Compound; Symmetry; Case; Functional; ¹⁴N principal hyperfine coupling constant (smallest in magnitude) [MHz]; Principal component of A(¹⁴N) with the second-largest magnitude [MHz]; A(¹⁴N) principal value (largest in magnitude) [MHz]; Core spin-polarisation contribution to the ¹⁴N Fermi contact term [MHz]
h-BN; P63/mmc; N on B's site, at the measured lattice, charge +1, spin 1/2, about D3h symmetry, nucleus: N with 3 B at 1.42 to 1.46 Å, 2.89 Å from the atom with the most spin, mean of 3 alike; HSE06 hybrid DFT; -0.14; -0.51; 3.75; -1.44